First-principles data

TiTaC [Imma], (110) surface, 4.3 Å film; PBEsol; average nearest-neighbor distance: 2.103 Å; film thickness measured between the outermost atomic centers: 2.486 Å; shortest interatomic contact: 2.101 Å